Computed values

## GePbC in No. 164
GGA-PBEsol results
volume: 20 Å³/atom

## Mn3FeSn2F12 in No. 5
r²SCAN results
volume: 15 Å³/atom

## Lu2TiO5 in No. 63
MACE-MPA-0+D3(BJ) (machine-learned potential) results
volume: 14 Å³/atom

## Hf3Se2 in No. 139
optB88-vdW results
volume: 22 Å³/atom

## Hf6PdSb in No. 200
DFT-LDA results
volume: 19 Å³/atom

## ScCo2Mg in No. 63
r²SCAN results
remark: doubtful: the cells may be in different spin or electronic states, so their differences needn't come from the stated change
volume: 14 Å³/atom

## HfS in I41md
SevenNet-0 (machine-learned potential) results
volume: 17 Å³/atom

## LaCdGa2Al4 in No. 123
PET-OMAD-S (machine-learned potential) results
volume: 20 Å³/atom